With rev-vdW-DF2, we obtain for the surface reaction Rh(C2H4)2_ads → Rh(C2H4)_ads + C2H4_ads over Rh(111) a Rh-C distance in the transition state (breaking bond) of 2.60 Å, a magnitude of the transition state's imaginary frequency (rigid slab) of 45 cm-1, a net Bader charge on the adsorbate in the transition state of -0.06 e and a zero-point correction to the forward barrier of -0.03 eV.